Computed values

When the band of the skeletal bend at C bonded to three C and Ru (mixed with the symmetric Ru-C stretch of C bonded to three C and Ru; C-C stretch of CH3 bonded to C; the 2nd highest in wavenumber of 4 such; one mode per cell) at the reacting site after the step O-H* + Ru(EtCp)(dmpd) → O-Ru(dmpd)* + EtCpH (dmpd = 2,4-dimethylpentadienyl) on α-cristobalite SiO2(101) with 4.9 single silanols per nm² (1.6 nm² cell) is calculated with r2SCAN+rVV10 (remark: not checked against measurements; the product may have lower forms), the infrared intensity (per cell, field normal to the surface) is 0.0 km/mol.
We ran DFT (r2SCAN) on an In atom (neighbours O at 2.01, 2.12, 2.34, 2.46 and 2.57 Å; H at 1.73 Å; nearest metal Zn at 3.09 Å; 1.73 Å from the defect) at interstitial H (charge -1; as H on metal; nearest metals In at 1.7 Å, Zn at 1.8 Å, In at 2.1 Å, In at 3.3 Å and In at 3.4 Å) in amorphous In-Zn oxide (In:Zn = 2:1) (remark: not checked against measurements; a learned potential made the glass; usually not the lowest form at this charge; without the cell's charged background, about 0.2 eV higher per unit of positive charge; with the core hole its sign may differ) and found that its initial-state In 1s binding-energy shift (relative to its element's mean in the defect-free film) is 0.12 eV and its initial-state In 1s binding-energy shift (relative to the same atom without the defect) is -0.26 eV.
We ran HSE06 on r2SCAN geometries on a Ga atom (bonded to 4 O at 1.83 to 1.86 Å) in amorphous In-Ga-Zn oxide (In:Ga:Zn = 1:1:2) (defect-free, quenched sample 8) (remark: such values missed their lab check; a learned potential made the glass) and found that its quadrupole coupling C_Q of ⁷¹Ga is 20.7 MHz.
When the gas-phase oxidative addition CuCp + HCl → CuHCpCl is calculated with CCSD(T)//ωB97X-D3(BJ) (remark: the same calculation in ωB97M-V missed its lab check on transition metals' reaction enthalpies; a large T1 diagnostic; a species has a lower, rearranged form; the path may end in a higher isomer of the product; a species is a high-lying triplet, not what would really form), the reaction enthalpy at 298 K is 108.3 kJ/mol.
We ran r2SCAN+rVV10 on the reaction Zr(hfac)4* → Zr vacancy + Zr(hfac)4(g) at a top Zr atom (originally bonded to 6 F; already out on the surface, 6.4 Å from its lattice site) on F-covered monoclinic ZrO2(-111), 18.0 F atoms/nm² (rebuilt surface geometry, in-plane cell area 1.33 nm²) (remark: not checked against measurements; crowded by its periodic images; the last uptake includes an O atom's return to its site; the surface has many rebuilt forms, and lower ones may exist; the surface is metastable, as it has a lower form) and found that its desorption energy of the etch product is 2.77 eV.
We ran binary-encounter-Bethe (BEB) theory on Hartree-Fock orbitals with an ωB97M-V threshold on gaseous TaCl3(OiPr)2 (name: trichlorodiisopropoxotantalum) (remark: not checked against measurements) and found that its total electron-impact ionization cross section at 100 eV is 29.7 Å², its total electron-impact ionization cross section at 200 eV is 23.9 Å², its total electron-impact ionization cross section at 500 eV is 14.2 Å² and its total electron-impact ionization cross section at 1000 eV is 8.61 Å².
We ran r2SCAN+rVV10 on the reaction O(surface) + Br2(g) → 2 Br(surface) + 1/2 O2(g) on pristine rutile SnO2(110) after substitution of 2 Br for each of 7.0 O/nm² (cell area 1.29 nm²) (remark: not checked against measurements; a rebuilt layer, which a real surface needn't reach; sensitive to the slab's thickness) and found that its mean reaction energy (from zero up to this coverage) is 0.72 eV.
When interstitial oxygen near the SiO2/Si(111) heterointerface (interface 1, 2.9 Å into a-SiO2, charge 0: bonded to 1 O + 1 Si, charge -2: bonded to 2 Si) is calculated with hybrid DFT (HSE06) (remark: one site in one model; this method missed its lab check), the isotropic O-17 hyperfine coupling of the atom with the most spin (charge state -1) is -43.6 MHz.
We ran optB86b-vdW on r2SCAN geometries on Ca diffusion via vacancies in titanium aluminum nitride Ti2AlN (P6_3/mmc) (on the Al sublattice, in a pair with one Al vacancy) (remark: the same calculation in r2SCAN missed its lab check; diffusion in real samples may be far faster) and found that its activation energy of diffusion with equilibrium vacancies (against bulk Al) is 3.67 eV.
We ran hybrid DFT (HSE06) on Ni replacing Al (NiAl) in rhombohedral lanthanum aluminate (lowest-energy configuration for each charge state) (remark: rough, as the host's stress is far from linear; not checked against measurements) and found that its relaxation volume (charge +1, Fermi level at the valence band top) is -0.8 Å³, its relaxation volume (charge +1, Fermi level at the conduction band bottom) is -2.3 Å³, its slope of the formation energy with tensile biaxial strain in the (001) plane (charge +1, Fermi level at the valence band top) is 7 meV/% and its slope of the formation energy with tensile strain under uniaxial stress along [100] (charge +1, Fermi level at the valence band top) is 1 meV/%.
We ran ωB97M-V//r2SCAN+rVV10 on the ligand transfer F* + SiCl(CH3)3 → Cl* + SiF(CH3)3, which hands Cl to a top Zr atom (originally bonded to 5 F and 3 O) on fluorinated monoclinic ZrO2(-111), with 18.0 F per nm² (1.33 nm² cell) (remark: r2SCAN+rVV10 missed its lab check on barriers; a lower path may exist; the starting site has a lower form; the surface is metastable, as it has a lower form) and found that its activation barrier (from the adsorbed state) is 1.11 eV, its transition-state energy (relative to the separated reactants) is 0.44 eV and its reverse barrier (from the adsorbed products) is 1.10 eV.
We ran DFT (r2SCAN) on a freestanding 0.59-nm-diameter nanowire oriented along the [001] direction of ditungsten nitride (I4_1/amd) (modeled as a periodic W12N6 cell of 18 atoms) (remark: magnetic here, unlike the bulk, perhaps spuriously; functionals differ widely on its moments; another spin state competes) and found that its density of states at the Fermi level (broadened, with the Fermi level inside its gap) is 0.0483 states/(eV atom).